r2SCAN with HSE06 band edges predicts that interstitial Ti in SrTiN2 (P4/nmm) (in the growth that favours it most) (remark: further charges may be stable) has an energy of defect formation with the Fermi level at the gap centre of 0.53 eV.
r2SCAN with HSE06 band edges gives Ba on Au's site in BaAuSF (Cmme) (in the growth that favours it most) (remark: further charges may be stable) an energy of defect formation with the Fermi level at the gap centre of 2.46 eV.
r2SCAN with HSE06 band edges predicts that a La-on-W antisite in low-temperature La₂WO₆ (site 4a at 0.04 0.38 0.13, in the growth that favours it most) has an energy of defect formation with the Fermi level at the gap centre of 2.56 eV.
r2SCAN+rVV10 with HSE06 band edges predicts that H in an interstitial position in Ba₄O₃ (#215) (in the growth that favours it most) has an energy of defect formation with the Fermi level at the gap centre of 0.42 eV.
r2SCAN with HSE06 band edges predicts that an Al-on-Sc antisite in Ba₆Sc₂Al₄O₁₅ (#13) (in the growth that favours it most) has an energy of defect formation with the Fermi level at the gap centre of 0.95 eV.
r2SCAN with HSE06 band edges gives Cl substituting for O in 6H-Ba₄Ta₂O₉ (#176) (site 12i at 0.11 0.36 0.61, in the growth that favours it most) (remark: further charges may be stable) an energy of defect formation with the Fermi level at the gap centre of 0.62 eV.
r2SCAN with HSE06 band edges gives vanadium substituting for Mo in scheelite-type barium molybdate (#88) (in the growth that favours it most) an energy of defect formation with the Fermi level at the gap centre of 0.79 eV.
r2SCAN with HSE06 band edges gives Cr substituting for Ge in Sr₇GeN₆ (#60) (in equilibrium with the phases into which the crystal would decompose) (remark: further charges may be stable) an energy of defect formation with the Fermi level at the gap centre of -0.20 eV.
r2SCAN with HSE06 band edges predicts that La substituting for Ba in Ba₄TiN₄ (#2) (site 2i at 0.21 0.01 0.06, in equilibrium with the phases into which the crystal would decompose) (remark: further charges may be stable) has an energy of defect formation with the Fermi level at the gap centre of -0.01 eV.
r2SCAN with HSE06 band edges gives F substituting for O in Ba₂ZnSi₂O₇ (#15) (site 8f at 0.11 0.13 0.13, in the growth that favours it most) an energy of defect formation with the Fermi level at the gap centre of 0.46 eV.
r2SCAN with HSE06 band edges gives interstitial Ta in bismuth tantalate (#52) (in the growth that favours it most) (remark: further charges may be stable) an energy of defect formation with the Fermi level at the gap centre of 1.00 eV.
r2SCAN+rVV10 with HSE06 band edges predicts that a Sb-on-N antisite in Ba₃Sr₃Sb₂N₂ (#194) (in the growth that favours it most) has an energy of defect formation with the Fermi level at the gap centre of 3.37 eV.
r2SCAN with HSE06 band edges gives S substituting for N in Tb₃ONSe₂ (#12) (in the growth that favours it most) (remark: further charges may be stable) an energy of defect formation with the Fermi level at the gap centre of -0.04 eV.
r2SCAN with HSE06 band edges predicts that Cl substituting for O in TiSn₃O₈ (#71) (site 8m at 0.24 0 0.19, in the growth that favours it most) (remark: further charges may be stable) has an energy of defect formation with the Fermi level at the gap centre of 1.32 eV.
r2SCAN with HSE06 band edges predicts that Ti substituting for Al in orthorhombic silver aluminum oxide (in equilibrium with the phases into which the crystal would decompose) (remark: further charges may be stable) has an energy of defect formation with the Fermi level at the gap centre of 0.24 eV.
r2SCAN with HSE06 band edges gives W substituting for Sb in double perovskite Ba₂InSbO₆ (in the growth that favours it most) (remark: further charges may be stable; Its formation energy is below zero at every Fermi level, so either the crystal takes up this defect in bulk, or a competing phase that would limit it isn't listed) an energy of defect formation with the Fermi level at the gap centre of -1.82 eV.
r2SCAN with HSE06 band edges predicts that La on Ba's site in BaAl(BO3)F2 (P-62c) (in the growth that favours it most) (remark: further charges may be stable) has an energy of defect formation with the Fermi level at the gap centre of 0.16 eV.
r2SCAN with HSE06 band edges predicts that a Ge-on-Bi antisite in sillenite-type Bi₁₂GeO₂₀ (in the growth that favours it most) has an energy of defect formation with the Fermi level at the gap centre of 0.98 eV.
r2SCAN with HSE06 band edges predicts that Al substituting for Ti in Ba₂Ti₄O₉F₂ (#12) (site 4i at 0.17 0 0.23, in the growth that favours it most) (remark: further charges may be stable) has an energy of defect formation with the Fermi level at the gap centre of 0.98 eV.
r2SCAN with HSE06 band edges predicts that Hf on Zn's site in ZnInGaO4 (R3m) (in the growth that favours it most) (remark: further charges may be stable) has an energy of defect formation with the Fermi level at the gap centre of -1.69 eV.
r2SCAN with HSE06 band edges predicts that S substituting for N in zinc-blende gallium(III) nitride (#216) (in the growth that favours it most) (remark: further charges may be stable) has an energy of defect formation with the Fermi level at the gap centre of 0.99 eV.
r2SCAN with HSE06 band edges gives F substituting for O in SrWON₂ (#1) (site 1a at 0.49 0.0 0.04, in equilibrium with the phases into which the crystal would decompose) (remark: further charges may be stable) an energy of defect formation with the Fermi level at the gap centre of -0.31 eV.
r2SCAN with HSE06 band edges predicts that vanadium substituting for Ta in silver tantalate (#167) (in equilibrium with the phases into which the crystal would decompose) (remark: further charges may be stable) has an energy of defect formation with the Fermi level at the gap centre of 1.41 eV.
r2SCAN with HSE06 band edges predicts that Cl substituting for O in strontium gallate (#14) (site 4e at 0.15 0.24 0.08, in the growth that favours it most) has an energy of defect formation with the Fermi level at the gap centre of 0.69 eV.
r2SCAN with HSE06 band edges predicts that Mg substituting for In in indium vanadate (#63) (in the growth that favours it most) has an energy of defect formation with the Fermi level at the gap centre of 0.76 eV.
r2SCAN+rVV10 with HSE06 band edges gives Mn substituting for Ga in K₆Na₃GaSb₄ (#194) (in the growth that favours it most) an energy of defect formation with the Fermi level at the gap centre of 0.43 eV.
r2SCAN+rVV10 with HSE06 band edges gives Nb substituting for Ti in alpha-titanium nitride bromide (in equilibrium with the phases into which the crystal would decompose) (remark: further charges may be stable) an energy of defect formation with the Fermi level at the gap centre of -0.63 eV.
r2SCAN with HSE06 band edges predicts that W on Ta's site in Li7TaO6 (R3) (in the growth that favours it most) has an energy of defect formation with the Fermi level at the gap centre of -0.09 eV.
r2SCAN with HSE06 band edges gives Mn substituting for Ca in Ca₅SeS₄ (#12) (site 4i at 0.4 0 0.6, in the growth that favours it most) an energy of defect formation with the Fermi level at the gap centre of 0.46 eV.
r2SCAN+rVV10 with HSE06 band edges predicts that a F vacancy defect in Nb₂OF₈ (#13) (site 4g at 0.46 0.1 0.08, in the growth that favours it most) has an energy of defect formation with the Fermi level at the gap centre of -0.95 eV.
r2SCAN with HSE06 band edges predicts that interstitial Sc in Sc₂In₄O₉ (#165) (in the growth that favours it most) (remark: further charges may be stable) has an energy of defect formation with the Fermi level at the gap centre of 0.33 eV.
r2SCAN with HSE06 band edges gives a S-on-O antisite in K₃VO₃S (#11) (site 2e at 0.69 0.25 0.52, in the growth that favours it most) (remark: further charges may be stable) an energy of defect formation with the Fermi level at the gap centre of 0.38 eV.